Simulation summary

* RhGe/InGaAs$_2$(001) stack: r2SCAN areal energy density of the interface 0.95 J/m2
* Fm-3m CaF2(111) on R-3c CaCO3(0001): r²SCAN+rVV10 work of separation 0.72 J/m2, closest atomic contact across the interface 2.23 Å, interface dipole Δ -0.06 eV
* Cu3Fe on amorphous ZrO2: r2SCAN (remark: a learned potential made the glass) Φ$_m$ of the separated electrode 4.257 eV, work of adhesion W$_{ad}$ for rigid separation 1.246 J/m2
* Al0.625Ga0.375As0.1875Sb0.8125/GaAs0.1875Sb0.8125 on InP0.625Sb0.375(001): HSE06 + spin-orbit coupling conduction band step from Al$_{0.625}$Ga$_{0.375}$As$_{0.1875}$Sb$_{0.8125}$ to GaAs$_{0.1875}$Sb$_{0.8125}$ -0.625 eV, valence band step from GaAs$_{0.1875}$Sb$_{0.8125}$ to Al$_{0.625}$Ga$_{0.375}$As$_{0.1875}$Sb$_{0.8125}$ -0.313 eV, calculated band gap of Al$_{0.625}$Ga$_{0.375}$As$_{0.1875}$Sb$_{0.8125}$ 1.272 eV, calculated band gap of GaAs$_{0.1875}$Sb$_{0.8125}$ 0.334 eV
* cubic Fe$_3$Al(111)/trigonal PtTe$_2$(0001) interface: r²SCAN+rVV10 closest atomic contact across the interface 2.59 Å
* PtTeSe on GaS: r²SCAN+rVV10 with HSE06 band edges conduction band step from GaS to PtTeSe -0.955 eV
* Al substituting for Ge at the interface between GeO$_2$ and the Ge(001) substrate, 0.78×10¹⁴ per cm²: r2SCAN (remark: a nearly equal site gives another shift; an idealized interface; this method failed its lab check) segregation energy from bulk Ge -2.94 eV
* orthorhombic BaZnF$_4$(110) covered by hexagonal Si$_3$N$_4$(10$\bar{1}$0): r²SCAN+rVV10 with HSE06 band edges valence band step from BaZnF$_4$ to Si$_3$N$_4$ 1.75 eV, conduction band step from BaZnF$_4$ to Si$_3$N$_4$ 0.38 eV
* orthorhombic La$_4$O$_4$Se$_3$(110)/trigonal Nd$_2$O$_2$Se(01$\bar{1}$1) interface: r²SCAN+rVV10 work of separation 1.04 J/m2, closest atomic contact across the interface 2.28 Å, interface dipole Δ -0.39 eV
* cubic NbN(100)/cubic GaN(100) interface: r²SCAN+rVV10 closest atomic contact across the interface 1.81 Å, interface dipole Δ -4.49 eV
* In$_{0.1875}$Al$_{0.5}$Ga$_{0.3125}$Sb/In$_{0.625}$Ga$_{0.375}$As$_{0.8125}$Sb$_{0.1875}$, (001) orientation, at the in-plane lattice constant of InAs: HSE06 + spin-orbit coupling conduction band step from In$_{0.1875}$Al$_{0.5}$Ga$_{0.3125}$Sb to In$_{0.625}$Ga$_{0.375}$As$_{0.8125}$Sb$_{0.1875}$ -1.212 eV, valence band step from In$_{0.625}$Ga$_{0.375}$As$_{0.8125}$Sb$_{0.1875}$ to In$_{0.1875}$Al$_{0.5}$Ga$_{0.3125}$Sb 0.269 eV, calculated band gap of In$_{0.1875}$Al$_{0.5}$Ga$_{0.3125}$Sb 1.111 eV, calculated band gap of In$_{0.625}$Ga$_{0.375}$As$_{0.8125}$Sb$_{0.1875}$ 0.168 eV
* hexagonal La(0001)/cubic AlAs(110) interface: r²SCAN+rVV10 (remark: this method failed a lab check: work of separation) work of separation 1.92 J/m2
* YIn$_3$/O-terminated diamond(001) stack: r2SCAN areal energy density of the interface -3.48 J/m2
* Ir(001) on In2O3(11−20) (corundum structure): r²SCAN+rVV10 interface distance d$_{int}$ 1.92 Å
* cubic SrF$_2$(110)/cubic Al(110) interface: r²SCAN+rVV10 (remark: this method missed its lab check) film material's bulk k-value (static, out-of-plane) 6.49, electronic contribution to the film material's bulk dielectric constant along the normal 2.18
* tetragonal PbTiO$_3$(100)/cubic Xe(111) interface: r²SCAN+rVV10 work of separation 0.23 J/m2, closest atomic contact across the interface 3.44 Å, interface dipole Δ 0.48 eV